Computed values

compound	space group	case	theory	γ<sub>surf</sub> [J/m²]
Co<sub>5</sub>Rh<sub>6</sub>Ge	#164	(0001) face	DFT (r2SCAN)	1.71
InAl<sub>2</sub>Sb<sub>3</sub>	#9	(33-1) face	r2SCAN+rVV10	0.69
Ta<sub>2</sub>Ru<sub>2</sub>SnTe	#122	(110) face	DFT (r2SCAN)	1.96
CaFe2Al8Si2	Cmcm	(010) surface, no spin	DFT (r2SCAN)	1.39
NaBiTi<sub>2</sub>O<sub>6</sub> (sodium bismuth titanate)	#107	(110) face	DFT (r2SCAN)	0.91
LaAlO<sub>3</sub> (lanthanum aluminate)	#140	(100) face	DFT (r2SCAN)	1.50
CuNi<sub>4</sub>O<sub>5</sub>	#12	(201) face	r2SCAN+U	0.89
ScZrN<sub>2</sub>	#129	(001) face	DFT (r2SCAN)	1.46